| Formula | Space group | Method | net magnetization [μB/atom] |
|---|---|---|---|
| AlRhSc2 | P4/mmm | r2SCAN | 0.00 |